Within rev-vdW-DF2//r²SCAN+rVV10, the removal of one surface atom as AlO(g) on O adsorbed on clean RuAl(110), coverage 4.0 nm⁻² (1.00 nm² surface cell) (remark: not checked against measurements; an upper bound; r2SCAN+rVV10's magnetism here may be an artefact; this coverage is unstable against its neighbours, or a lower structure was missed) is found to have an E_rem, lowest value among the sites found, any ligands sourced from the surface of 6.79 eV. Within r2SCAN, an O atom (bonded to 3 In; 3.81 Å from the defect) at interstitial H (charge -1; as a hydroxyl; nearest metals Zn at 2.5 Å, In at 2.8 Å, In at 2.8 Å, Ga at 3.0 Å and Ga at 3.1 Å) in amorphous In-Ga-Zn oxide (In:Ga:Zn = 4:1:1) (remark: such values missed their lab check; a learned potential made the glass; it may ionize in a larger cell; metals trap two of the electrons, and in HSE06 such forms are almost never as stable as charge +1) is found to have a nuclear quadrupole coupling constant C_Q of ¹⁷O of 5.09 MHz and an electric field gradient asymmetry parameter of 0.35. the pre-reaction complex of the gas-phase protolysis TiBr4 + CH3CH(CH3)OH → Ti(CH3CH(CH3)O)Br3 + HBr (spin singlet) was studied in ωB97X-D3(BJ), where its ΔS(298 K, 1 bar) relative to separated reactants equals -163.2 J/(mol K) and its sum of Hirshfeld charges on the atoms of the first reactant equals -0.22 e. monoclinic P21/c Hf0.5Zr0.5O2 with uncompensated V_O on 1.56% of the O sites (film constrained in plane to the (001) net of the polar phase, biaxially strained by +2%, own lowest-energy orientation, alloy modeled by one Hf16Zr16O63 SQS) was studied in LDA (remark: not checked against measurements), where its calculated band gap Eg (counting any defect levels) equals 1.28 eV.